DFT results

Formula	Space group	System	Theory	Remark	VBM depth below vacuum [eV]
InGaSb2	Pmc21	(110) surface, 7.7 Å film	SCAN+rVV10	-	4.7
KCrOsO6	P312	(11-20) surface, 7.6 Å film	HSEsol	not the ground state; doubtful: this k-mesh is coarse for a metal	6.6
AlB₂N₃	P6₃/mcm	two-dimensional (2D) nanosheet, 3-layer slab	HSE06 hybrid DFT	-	6.1
fergusonite LuNbO4	C2/c	(110) surface, 4.7 Å film	r2SCAN meta-GGA	-	6.7